[SevenNet-l3i5 (machine-learned potential)] AgAlSTe in P1, P1 order with 58% unlike pairs: bulk modulus = 46 GPa
[PET-MAD-S 1.6 (machine-learned potential)] MgSn3C4N8 in R-3m, #166: bulk modulus = 65 GPa
[SevenNet-l3i5+D3(BJ) (machine-learned potential)] ZnSc2GeO6 in P-3m1, #164: bulk modulus = 90 GPa
[HSE06] Nb3InN in Cmcm: bulk modulus = 175 GPa